Simulation summary

| compound | symmetry | system | functional | remark | result |
|---|---|---|---|---|---|
| beta-silicon nitride | P63/m, No. 176 | Rh on the Si site, spin state with total moment 1 μB for defect charge 0 and 2 μB for defect charge -1 | DD-r²SCAN | from an extrapolated curve; such barriers missed their lab check, and real ones can be far lower | hole capture barrier E_b (classical, CCD, initial charge state q = -1) 1.37 eV |
| monoclinic HfO2 | P21/c | Mo on Hf's site, net spin 2 μB at charge 0 and 3 μB at charge -1 | HSE06 | from an extrapolated curve; such barriers missed their lab check, and real ones can be far lower | classical barrier for electron capture at charge state 0 (configuration-coordinate diagram) 0.02 eV |
| α-quartz silicon dioxide | - | Os on the Si site, spin state with total moment 2 μB for defect charge +2 and 1 μB for defect charge +1 | r2SCAN | the spin is unsure; such barriers missed their lab check, and real ones can be far lower | hole capture barrier E_b (classical, CCD, initial charge state q = +1) 0.19 eV |
| 4H-SiC | P63mc | Rh on Si's site, on the hexagonal site of Si, net spin 1 μB at charge 0 and 2 μB at charge -1 | DD-r²SCAN | from an extrapolated curve; such barriers missed their lab check, and real ones can be far lower | classical barrier for electron capture at charge state 0 (configuration-coordinate diagram) 0.61 eV |